First-principles data

Formula	System	Theory	Result
gaseous SF4	-	PBE0-D3(BJ)	shortest S-F bond length (center to ligand) 1.554 Å; longest center-to-ligand S-F distance 1.651 Å; partial charge on the central S from IAO population analysis 1.90 e; QTAIM atomic charge q(S) at the central atom 2.70 e
gaseous SF3Cl	name: chlorotrifluorosulfur	ωB97X-D3(BJ)	distance from the S centre to the nearest ligand F atom 1.566 Å; longest S–F distance from the central atom to a ligand 1.665 Å; S-Cl internuclear distance 2.006 Å; Cl-S-F bond angle (min.) 89 deg; largest Cl–S–F bond angle 104 deg; minimum bond angle θ(F–S–F) 87 deg
gaseous SF3	name: sulfur trifluoride	ωB97X-D3(BJ)	distance from the S centre to the nearest ligand F atom 1.572 Å; longest S–F distance from the central atom to a ligand 1.658 Å; minimum bond angle θ(F–S–F) 88 deg; widest F–S–F angle 163 deg